{"compound": "CaGaInPt", "space_group": "#36", "method": "DFT (r2SCAN)", "mean atoms-in-molecules (AIM) basin volume for Ca [Å3]": 13.8, "mean atoms-in-molecules (AIM) basin volume for Pt [Å3]": 27.0, "mean atoms-in-molecules (AIM) basin volume for In [Å3]": 23.4, "mean atoms-in-molecules (AIM) basin volume for Ga [Å3]": 19.1}
{"compound": "InMg₂Ni₂", "space_group": "#71", "method": "DFT (r2SCAN)", "DOS(E_F) [per eV per atom]": 0.43}
{"compound": "AsI₆MgTl", "space_group": "#149", "method": "r²SCAN+rVV10", "average volume per atom [Å^3/atom]": 39.3}
{"compound": "Ir₃RuY₄", "space_group": "#123", "method": "DFT (r2SCAN)", "reflectance (λ = 450 nm) [%]": 34, "reflectance (λ = 550 nm) [%]": 47, "reflectance (λ = 633 nm) [%]": 59, "reflectance (λ = 650 nm) [%]": 61}
{"compound": "Al₂RhSc₃", "space_group": "#123", "method": "DFT (r2SCAN)", "number of electrons in occupied 3d states per Sc atom": 1.9, "Sc 3d-band center vs. E_F (occupied states) [eV]": -2.10, "number of electrons in occupied 4d states per Rh atom": 8.4, "Rh 4d-band center vs. E_F (occupied states) [eV]": -2.87, "number of electrons in occupied 3p states per Al atom": 2.4, "Al 3p-band center vs. E_F (occupied states) [eV]": -2.60}
{"compound": "BW₃", "space_group": "#63", "method": "DFT (r2SCAN)", "real part of the dielectric constant at a wavelength of 633 nm": 4.7, "imaginary part of the relative permittivity at 633 nm": 28}
{"compound": "Al₃Pd₂Sc₂", "space_group": "#12", "method": "DFT (r2SCAN)", "size of the Pd NMR quadrupolar coupling C_Q [MHz]": 68.4, "highest nuclear quadrupole resonance frequency of palladium [MHz]": 18.4}
{"compound": "Cs₂F₆U", "space_group": "#164", "method": "r²SCAN+U", "net spin moment [μ_B/atom]": 0.22}
{"compound": "AlKNa₂O₃", "space_group": "#62", "method": "r²SCAN shifted to the HSE06 gap", "photon energy hν at the 1 per micron onset of direct absorption [eV]": 5.03, "theoretical absorption threshold measured from the band-gap energy [eV]": 0.20, "photon energy hν at the 10 per micron onset of direct absorption [eV]": 6.09, "direct absorption coefficient at 589 nm [per μm]": 0.00, "ideal solar conversion efficiency of a 0.5 micron thick PV cell without phonon-assisted absorption [%]": 0.0}
{"compound": "AgMg₂Pd₃", "space_group": "#123", "method": "DFT (r2SCAN)", "mean atoms-in-molecules (AIM) basin volume for Mg [Å3]": 5.4, "mean atoms-in-molecules (AIM) basin volume for Pd [Å3]": 22.4, "mean atoms-in-molecules (AIM) basin volume for Ag [Å3]": 16.4}
{"compound": "As₅Co₅Ta₄", "space_group": "#82", "method": "r²SCAN + SOC", "VB spin splitting [meV]": 0.00, "spin splitting of the conduction band [meV]": 29, "spin-splitting strength α in the conduction band [eV Å]": 0.19}
{"compound": "CuGa₄Pt₃Sr₂", "space_group": "#115", "method": "DFT (r2SCAN)", "resistivity × MFP, worst axis [×10⁻¹⁶ Ω m²]": 30.0}
{"compound": "AgSnSb2Te4", "space_group": "P2/m", "system": "121Sb Mössbauer spectrum", "method": "r²SCAN+rVV10", "site-averaged isomer shift δ_IS (rel. to InSb) [mm/s]": -5.53}
{"compound": "Pd₇Si₂Sr₃", "space_group": "#166", "method": "DFT (r2SCAN)", "formation energy [eV/atom]": -0.75}
{"compound": "FrP₂S₇V", "space_group": "#5", "method": "r²SCAN+rVV10", "mean atoms-in-molecules (AIM) basin volume for Fr [Å3]": 41.2, "mean atoms-in-molecules (AIM) basin volume for V [Å3]": 10.0, "mean atoms-in-molecules (AIM) basin volume for P [Å3]": 10.2, "mean atoms-in-molecules (AIM) basin volume for S [Å3]": 29.4}
{"compound": "YbCu2", "space_group": "P63/mmc", "method": "DFT (r2SCAN)", "σ_abs/V for a small spherical nanoparticle in water at λ = 400–700 nm [μm²/μm³]": 21, "σ_abs/V for a small spherical nanoparticle in water at λ = 700–1350 nm [μm²/μm³]": 4.1}